formula, case, functional, remark, lower limit of log10 of the uptake rate on bare Ge over that on SiO2 (400 °C), lower limit of log10 of the uptake rate on bare Ge over that on SiO2 (500 °C), lower limit of log10 of the uptake rate on bare Ge over that on SiO2 (600 °C), upper limit of log10 of the uptake rate on bare Ge over that on SiO2 (400 °C), upper limit of log10 of the uptake rate on bare Ge over that on SiO2 (500 °C), upper limit of log10 of the uptake rate on bare Ge over that on SiO2 (600 °C)
"Ge(100) (bare, buckled dimers, p(2×2)) vs. SiO2 (amorphous, 4.1 OH nm⁻²)", "initial uptake of SiH3Cl with no inhibitor, at 10 Pa precursor", transition-state theory on r2SCAN+rVV10 (no better than guessing on published processes), "this method missed its lab check on sticking probabilities; first steps on ideal surfaces, not a film's selectivity; one patch of a glass that a learned potential made; the limits are for a further step that takes 1 s or no time; the slab has a lower form; this approach missed its lab check on selectivity", 3.2, 1.4, 0.0, 4.7, 4.1, 3.7